Computed values

isolated Cu adatom on Pd(110)
functional: DFT-PBEsol
distance to the nearest Pd atom (at the easiest hop's saddle): 2.39 Å
height above the clean surface's outermost atom (at the easiest hop's saddle): 1.04 Å
Bader charge (at the easiest hop's saddle): 0.21 e
magnitude of its Hirshfeld spin moment (at the easiest hop's saddle): 0.00 μB

a single W adatom on one layer of pseudomorphic Pd on W(110)
functional: r2SCAN+rVV10
remark: the added element's arrangement is assumed
distance to the nearest Pd atom (at its lowest site): 2.39 Å
height above the clean surface's outermost atom (at its lowest site): 1.54 Å
Bader charge (at its lowest site): 0.65 e
magnitude of its Hirshfeld spin moment (at its lowest site): 1.60 μB

single Cu atom adsorbed on a pseudomorphic Pd bilayer on Ru(0001)
functional: r2SCAN+rVV10
remark: the added element's arrangement is assumed
distance to the nearest Pd atom (at its lowest site): 2.46 Å
height above the clean surface's outermost atom (at its lowest site): 1.87 Å
Bader charge (at its lowest site): 0.27 e
magnitude of its Hirshfeld spin moment (at its lowest site): 0.00 μB
energy in the hcp hollow less that in the fcc hollow: 0.018 eV